Calculated properties

[TASK] pyrite PtN2: mean electron effective mass = 0.57 m_e
[r²SCAN] Mg4Zn3CdSe8 (space group C2), +3% uniaxial strain along [001]: mean electron effective mass = 0.17 m_e
[GGA-PBEsol] Be2SnSiP4 (space group I-4, #82): mean electron effective mass = 0.32 m_e
[r²SCAN] Li2ZnGeTe4 (space group I-42m, #121): mean electron effective mass = 0.24 m_e